Calculated properties

Q: What does DFT (r2SCAN) give for Cr6Al2GaB6 [C2/m] (under biaxial strain of +3% in the (100) plane)?
A: The volume is 9.8 Å³ per atom.

Q: What does PET-OMat-S (machine-learned potential) give for Zr4TaN4 [I4/m]?
A: The lowest optical phonon at the zone centre (negative if imaginary) is 117.3 cm⁻¹.

Q: What does DFT-PBEsol give for W5Mo7 [P2/m] (ε_biax = +2% in the (001) plane, all other strains zero)?
A: The energy relative to the unstrained cell is 24.35 meV/atom and the mean in-plane stress, positive in tension is 12.47 GPa.

Q: What does SCAN+rVV10 give for Mn3Si2 [R-3m]?
A: The net moment is 1.04 μB per atom.

Task: estimate the rVV10 result for C28H24N2O4S4 [P-1] (pressurized to 1 GPa) (remark: doubtful: the cell isn't fully relaxed).
Answer: mean electron mass 1.83 electron masses

Task: estimate the PET-OMat-S (machine-learned potential) result for Hf2MnAu9 [P4/mmm].
Answer: volume 18.3 Å³ per atom

Task: estimate the hybrid DFT (HSE06) result for BiTeS [C2/m] (+1% biaxial strain in the (001) plane).
Answer: calculated band gap 0.00 eV

Q: What does hybrid DFT (HSE06) give for Sr2GeS4 [P21/m]?
A: The volume is 25.5 Å³ per atom.

Task: estimate the MACE-MPA-0 (machine-learned potential) result for In3AlAs2Sb2 [P-4m2].
Answer: energy of formation -0.20 eV per atom

Q: What does DFT-PBEsol give for AgZnGaSe3 [Cm]?
A: The energy of formation is -0.48 eV per atom.

Q: What does PET-OMAD-S (machine-learned potential) give for Ag6AsPTe8 [Pm]?
A: The shear modulus (Hill average) is 10.32 GPa, the Young's modulus (Hill average) is 28.59 GPa, the Poisson's ratio (Hill average) is 0.385, the longitudinal speed of sound in a polycrystal is 2.992 km/s, the transverse speed of sound in a polycrystal is 1.295 km/s and the elastic Debye temperature is 140.3 K.

Task: estimate the DFT-PBEsol result for LuSc5Se4O4 [P-1].
Answer: density of states within about 0.4 eV of the Fermi level 0.273 states/eV per atom

Q: What does WC give for Sc5RuAg4 [P4/mmm]?
A: The density of states within about 0.2 eV of the Fermi level is 0.819 states/eV per atom.

Task: estimate the hybrid DFT (HSE06) result for La2TiZnAs2O2 [P-4m2] (+0.75% uniaxial strain along [100]).
Answer: calculated band gap 0.00 eV

Task: estimate the DFT (LDA) result for Cd2Al3GaSe8 [C2].
Answer: hole mass (harmonic mean over directions) 0.431 m_e

Task: estimate the DFT (r2SCAN) result for Ba2NiPtRu2Ge4 [P-4m2] (+2.25% biaxial strain in the (001) plane).
Answer: volume 21.5 Å³ per atom